Calculated properties

Task: estimate the LC-ωPBE-D3(BJ)/SMD//B3LYP-D4 result for the aqueous cleavage of the Si-N bond of Si(OH)3-NHSiH3 (a cluster model of silicon nitride) by water (helped by NH4⁺) (3 added explicit waters, c(etchant) = 1 mol/L, along the associative path) (remark: this method missed its lab check; the change with temperature is unreliable; ωB97M-V's Si-N barriers are far below those from measured etch rates).
Answer: log10(k$_{Eyring}$/s⁻¹) per bond at 80 °C with 1 mol/L etchant 0.7

Task: estimate the r2SCAN-D4/SMD//B3LYP-D4 result for the cleavage of the Si–O bond in the borosilicate glass model cluster Si(OH)$_{3}$-OB(OH)$_{2}$ by aqueous HF (3 added explicit waters, c(etchant) = 1 mol/L, along the associative path) (remark: this method missed its lab check; the change with temperature is unreliable).
Answer: log10(k$_{Eyring}$/s⁻¹) per bond at 80 °C with 1 mol/L etchant 3.2

Q: What does r2SCAN-D4/SMD//B3LYP-D4 give for the aqueous cleavage of the Si-Cl bond of Si(OSiH3)2(OH)-Cl (a cluster model of SiO2 with leftover Cl) by HF (3 further explicit waters, etchant at 1 mol/L, associative path) (remark: this method missed its lab check; the change with temperature is unreliable)?
A: The log10(k$_{Eyring}$/s⁻¹) per bond at 80 °C with 1 mol/L etchant is 5.3.

Task: estimate the DLPNO-CCSD(T)/CBS//B3LYP-D4 plus ωB97M-V/SMD solvation result for the aqueous cleavage of the Ge-H bond of GeH(SiH3)(OH)-H (a cluster model of SiGe) by water (3 further explicit waters, in pure water, direct path with no adduct) (remark: this method missed its lab check; the change with temperature is unreliable; ωB97M-V's barriers for Ge and SiGe are far above those from measured etch rates).
Answer: log₁₀(k$_{TST}$/s⁻¹) per bond (pure H₂O, 80 °C) -15.3 and log₁₀(k$_{TST}$/s⁻¹) per bond (pure H₂O, 160 °C) -11.6

Q: What does LC-ωPBE-D3(BJ)/SMD//B3LYP-D4 give for Ge–O bond cleavage by aqueous Cl⁻ in Ge(OH)$_{3}$-OSiH$_{3}$ (a cluster model of SiGe oxide) (3 added explicit waters, c(etchant) = 1 mol/L, along the associative path) (remark: this method missed its lab check; the change with temperature is unreliable)?
A: The log10(k$_{Eyring}$/s⁻¹) per bond at 80 °C with 1 mol/L etchant is -1.0.

Task: estimate the PBE0-D3(BJ)/SMD//B3LYP-D4 result for Zr–N bond cleavage in ZrF$_{3}$-NHZr(OH)$_{3}$ (a cluster model of the oxidized zirconium nitride surface) by F⁻ in aqueous solution (3 extra explicit H2O, [etchant] = 1 M, incoming ligand coordinates to the metal first) (remark: this method missed its lab check; the change with temperature is unreliable; the metal has fewer neighbors than in many solids, so may react far more easily than its film; the metal may hold too few waters; ωB97M-V's barriers on metals are below measured ones; forms with a further bridge, which can be much lower, were left out).
Answer: log10(k$_{Eyring}$/s⁻¹) per bond at 80 °C with 1 mol/L etchant 1.1

Q: What does r2SCAN-D4/SMD//B3LYP-D4 give for the attack of OH⁻ in water that breaks the Si-Si dimer bond (SiH-Si) of a nine-atom Si(100) cage capped with H (a silicon cluster model) (3 added explicit waters, c(etchant) = 1 mol/L, along the associative path) (remark: this method missed its lab check; the change with temperature is unreliable)?
A: The log10(k$_{Eyring}$/s⁻¹) per bond at 80 °C with 1 mol/L etchant is 4.1.

Q: What does r2SCAN-D4/SMD//B3LYP-D4 give for the H$_{3}$PO$_{4}$-promoted aqueous-phase hydrolysis of the Si-O linkage in the Si(OSiH$_{3}$)$_{2}$(OH)-OSiH$_{3}$ cluster representing SiO$_{2}$ (3 added explicit waters, c(etchant) = 1 mol/L, along the associative path) (remark: this method missed its lab check; the change with temperature is unreliable)?
A: The log10(k$_{Eyring}$/s⁻¹) per bond at 80 °C with 1 mol/L etchant is 2.5 and the log10(k$_{Eyring}$/s⁻¹) per bond at 160 °C with 1 mol/L etchant is 2.3.

Q: What does LC-ωPBE-D3(BJ)/SMD//B3LYP-D4 give for the aqueous oxidation of the Si-Si bond of Si(GeH3)(SiH3)(OH)-SiH3 (a cluster model of SiGe) by peracetic acid (3 additional explicit water molecules, 1 M etchant, stepwise oxidation) (remark: this method missed its lab check; the change with temperature is unreliable)?
A: The log10(k$_{Eyring}$/s⁻¹) per bond at 80 °C with 1 mol/L etchant is -5.2.

Q: What does PBE0-D3(BJ)/SMD//B3LYP-D4 give for Hf–O bond cleavage by F⁻ in the hafnium silicate cluster model Hf(OH)$_{3}$-OSi(OH)$_{3}$ in aqueous solution (3 extra explicit H2O, [etchant] = 1 M, incoming ligand coordinates to the metal first) (remark: this method missed its lab check; the change with temperature is unreliable; the metal has fewer neighbors than in many solids, so may react far more easily than its film; the metal may hold too few waters; ωB97M-V's barriers on metals are below measured ones; forms with a further bridge, which can be much lower, were left out)?
A: The log10(k$_{Eyring}$/s⁻¹) per bond at 80 °C with 1 mol/L etchant is 6.2.

Task: estimate the ωB97M-V/C-PCM//B3LYP-D4 result for the aqueous cleavage of the Si-O bond of Si(OH)3-OSi(OH)3 (a cluster model of SiO2) by HF2⁻ (6 further explicit waters, etchant at 1 mol/L, associative path) (remark: this method missed its lab check; the change with temperature is unreliable).
Answer: log10(k$_{Eyring}$/s⁻¹) per bond at 80 °C with 1 mol/L etchant 4.7

Task: estimate the LC-ωPBE-D3(BJ)/SMD//B3LYP-D4 result for the aqueous cleavage of the Si-O bond of Si(C3H7)(OH)2-OSiH3 (a cluster model of a low-k film or a silane's monolayer) by HF with H3O⁺ (explicit solvation by 3 extra waters, 1 molar etchant in preassociated form, associative channel) (remark: this method missed its lab check; the change with temperature is unreliable).
Answer: per-bond log10 TST rate (rate in s⁻¹) for 1 M preassociated etchant at T = 80 °C 0.5

Q: What does LC-ωPBE-D3(BJ)/SMD//B3LYP-D4 give for the aqueous cleavage of the Si-H bond of SiH(SiH3)2-H (a cluster model of silicon) by HF2⁻ (6 further explicit waters, etchant at 1 mol/L, associative path) (remark: this method missed its lab check; the change with temperature is unreliable)?
A: The log10(k$_{Eyring}$/s⁻¹) per bond at 80 °C with 1 mol/L etchant is -0.8.

Task: estimate the r2SCAN-D4/SMD//B3LYP-D4 result for the aqueous cleavage of the Si-O bond of SiF-O at a corner of the cage Si4O6, whose other corners bear H (a cluster model of SiO2) by H3PO4 (3 added explicit waters, c(etchant) = 1 mol/L, along the associative path) (remark: this method missed its lab check; the change with temperature is unreliable).
Answer: log10(k$_{Eyring}$/s⁻¹) per bond at 80 °C with 1 mol/L etchant 6.3 and log10(k$_{Eyring}$/s⁻¹) per bond at 160 °C with 1 mol/L etchant 5.6

Q: What does ωB97M-V/C-PCM//B3LYP-D4 give for the aqueous cleavage of the Si-As bond of SiH2(OH)-AsH2 (a cluster model of arsenic-doped silicon) by OH⁻ (3 added explicit waters, c(etchant) = 1 mol/L, along the associative path) (remark: this method missed its lab check; the change with temperature is unreliable)?
A: The log10(k$_{Eyring}$/s⁻¹) per bond at 80 °C with 1 mol/L etchant is 5.0.

Q: What does ωB97M-V/C-PCM//B3LYP-D4 give for the Si–H bond-breaking reaction between the F⁻ anion and SiF$_{3}$-H with water as solvent (3 added explicit waters, c(etchant) = 1 mol/L, along the associative path) (remark: this method missed its lab check; the change with temperature is unreliable)?
A: The log10(k$_{Eyring}$/s⁻¹) per bond at 80 °C with 1 mol/L etchant is 1.0.

Q: What does r2SCAN-D4/SMD//B3LYP-D4 give for the aqueous cleavage of the Si-As bond of Si(OH)3-AsH2 (a cluster model of arsenic-doped silicon) by OH⁻ (3 added explicit waters, c(etchant) = 1 mol/L, along the associative path) (remark: this method missed its lab check; the change with temperature is unreliable)?
A: The log10(k$_{Eyring}$/s⁻¹) per bond at 80 °C with 1 mol/L etchant is 4.0.

Task: estimate the r2SCAN-D4/SMD//B3LYP-D4 result for the aqueous cleavage of the Si-F bond of Si(OSiH3)3-F (a cluster model of fluorinated SiO2) by water (helped by F⁻) (3 added explicit waters, c(etchant) = 1 mol/L, along the associative path) (remark: this method missed its lab check; the change with temperature is unreliable).
Answer: log10(k$_{Eyring}$/s⁻¹) per bond at 80 °C with 1 mol/L etchant 3.8

Task: estimate the DLPNO-CCSD(T)/CBS//B3LYP-D4 plus ωB97M-V/SMD solvation result for aqueous Ge-H bond breaking on germanium (GeH(GeH$_{3}$)$_{2}$-H cluster) with HF as the etching species (no further explicit waters, etchant at 1 mol/L, direct path with no adduct) (remark: this method missed its lab check; the change with temperature is unreliable; ωB97M-V's barriers for Ge and SiGe are far above those from measured etch rates).
Answer: log10(k$_{Eyring}$/s⁻¹) per bond at 80 °C with 1 mol/L etchant -15.8

Task: estimate the LC-ωPBE-D3(BJ)/SMD//B3LYP-D4 result for the aqueous oxidation of the Si-C bond of Si(OH)3-CH3 (a cluster model of a low-k organosilicate) by HO2⁻ (3 additional explicit water molecules, 1 M etchant, stepwise oxidation) (remark: this method missed its lab check; the change with temperature is unreliable).
Answer: log10(k$_{Eyring}$/s⁻¹) per bond at 80 °C with 1 mol/L etchant -10.7

Q: What does r2SCAN-D4/SMD//B3LYP-D4 give for the aqueous cleavage of the Si-Si bond of Si(SiH3)(OH)2-SiH3 (a cluster model of silicon) by water (helped by H3PO4) (3 further explicit waters, etchant at 1 mol/L, direct path with no adduct) (remark: this method missed its lab check; the change with temperature is unreliable)?
A: The log10(k$_{Eyring}$/s⁻¹) per bond at 80 °C with 1 mol/L etchant is -1.7 and the log10(k$_{Eyring}$/s⁻¹) per bond at 160 °C with 1 mol/L etchant is -0.9.

Q: What does LC-ωPBE-D3(BJ)/SMD//B3LYP-D4 give for the aqueous cleavage of the B-N bond of B(OH)2-NHB(NH2)2 (a cluster model of boron nitride) by HF (3 added explicit waters, c(etchant) = 1 mol/L, along the associative path) (remark: this method missed its lab check; the change with temperature is unreliable)?
A: The log10(k$_{Eyring}$/s⁻¹) per bond at 80 °C with 1 mol/L etchant is 2.4.

Q: What does PBE0-D3(BJ)/SMD//B3LYP-D4 give for Si cluster model SiH(SiH$_{3}$)$_{2}$-H undergoing Si-H oxidation by Br$_{2}$ in water (etchant conc. 1 M, single-step oxidation, 3 added explicit H₂O) (remark: this method missed its lab check; the change with temperature is unreliable; rough, as its top isn't a saddle)?
A: The log10(k$_{Eyring}$/s⁻¹) per bond at 80 °C with 1 mol/L etchant is 6.1.

Task: estimate the r2SCAN-D4/SMD//B3LYP-D4 result for Si–C bond scission in Si(OSiH$_{3}$)(OH)$_{2}$-CH$_{3}$, a molecular model of low-k organosilicate glass, via acidic hydrolysis with H$_{3}$O⁺ in water (3 more waters included explicitly, 1 mol dm⁻³ etchant, proceeds dissociatively) (remark: this method missed its lab check; the change with temperature is unreliable; probably too high, as the hydronium must stay beside the bond).
Answer: log10(k$_{Eyring}$/s⁻¹) per bond at 80 °C with 1 mol/L etchant -12.5 and log10(k$_{Eyring}$/s⁻¹) per bond at 160 °C with 1 mol/L etchant -9.6

Q: What does r2SCAN-D4/SMD//B3LYP-D4 give for hydrolytic Si–N scission mediated by aqueous H$_{3}$PO$_{4}$ in a Si(NHSiH$_{3}$)(NH$_{2}$)$_{2}$-NHSiH$_{3}$ cluster representing silicon nitride (3 added explicit waters, c(etchant) = 1 mol/L, along the associative path) (remark: this method missed its lab check; the change with temperature is unreliable; probably overstates the barrier, as another protonated group would leave first; ωB97M-V's Si-N barriers are far below those from measured etch rates)?
A: The log10(k$_{Eyring}$/s⁻¹) per bond at 80 °C with 1 mol/L etchant is 7.6 and the log10(k$_{Eyring}$/s⁻¹) per bond at 160 °C with 1 mol/L etchant is 7.8.

Q: What does PBE0-D3(BJ)/SMD//B3LYP-D4 give for H$_{3}$PO$_{4}$-mediated Si–N bond scission in the SiCN model cluster Si(NH$_{2}$)$_{3}$-NHCH$_{3}$ in water (3 added explicit waters, c(etchant) = 1 mol/L, along the associative path) (remark: this method missed its lab check; the change with temperature is unreliable; probably overstates the barrier, as another protonated group would leave first; ωB97M-V's Si-N barriers are far below those from measured etch rates)?
A: The log10(k$_{Eyring}$/s⁻¹) per bond at 80 °C with 1 mol/L etchant is 5.6 and the log10(k$_{Eyring}$/s⁻¹) per bond at 160 °C with 1 mol/L etchant is 7.1.

Task: estimate the r2SCAN-D4/SMD//B3LYP-D4 result for the reaction of the HF$_{2}$⁻ anion with Si(OH)F$_{2}$–OSiH$_{3}$ (model compound for SiO$_{2}$) that cleaves the Si–O linkage in water (1 further explicit water, etchant at 1 mol/L, associative path) (remark: this method missed its lab check; the change with temperature is unreliable; with so few waters the separated reactants lie too high, so the etchant seems too reactive).
Answer: log10(k$_{Eyring}$/s⁻¹) per bond at 80 °C with 1 mol/L etchant 7.6

Q: What does r2SCAN-D4/SMD//B3LYP-D4 give for F⁻-induced scission of the Ge-H bond of Ge(GeH$_{3}$)F$_{2}$-H (a Ge model cluster) in water (3 added explicit waters, c(etchant) = 1 mol/L, along the associative path) (remark: this method missed its lab check; the change with temperature is unreliable; ωB97M-V's barriers for Ge and SiGe are far above those from measured etch rates)?
A: The log10(k$_{Eyring}$/s⁻¹) per bond at 80 °C with 1 mol/L etchant is -4.9.

Task: estimate the LC-ωPBE-D3(BJ)/SMD//B3LYP-D4 result for the aqueous cleavage of the Si-O bond of Si(CH3)3-OSi(OH)3 (a cluster model of a silylated oxide or low-k film) by F⁻ with NH4⁺ (3 further explicit waters, etchant at 1 mol/L, its parts already together, associative path) (remark: this method missed its lab check; the change with temperature is unreliable).
Answer: per-bond log10 TST rate (rate in s⁻¹) for 1 M preassociated etchant at T = 80 °C -3.0

Q: What does LC-ωPBE-D3(BJ)/SMD//B3LYP-D4 give for the reaction of the OH⁻ anion with SiF$_{3}$–OSi(OH)$_{3}$ (model compound for SiO$_{2}$) that cleaves the Si–O linkage in water (3 added explicit waters, c(etchant) = 1 mol/L, along the associative path) (remark: this method missed its lab check; the change with temperature is unreliable)?
A: The log10(k$_{Eyring}$/s⁻¹) per bond at 80 °C with 1 mol/L etchant is 2.9.

Task: estimate the ωB97M-V/C-PCM//B3LYP-D4 result for hydrolytic cleavage of the boron–nitrogen bond of the SiBN model compound B(OH)$_{2}$-NHSiH$_{3}$ by H2O in an aqueous medium (3 additional explicit water molecules, pure water, associative mechanism) (remark: this method missed its lab check; the change with temperature is unreliable).
Answer: log₁₀(k$_{TST}$/s⁻¹) per bond (pure H₂O, 80 °C) -2.1 and log₁₀(k$_{TST}$/s⁻¹) per bond (pure H₂O, 160 °C) -1.1

Q: What does DLPNO-CCSD(T)/CBS//B3LYP-D4 plus ωB97M-V/SMD solvation give for the aqueous reaction between the HF$_{2}$⁻ anion and SiHF$_{2}$-H that breaks the Si–H bond (3 added explicit waters, c(etchant) = 1 mol/L, along the associative path) (remark: this method missed its lab check; the change with temperature is unreliable)?
A: The log10(k$_{Eyring}$/s⁻¹) per bond at 80 °C with 1 mol/L etchant is 5.1.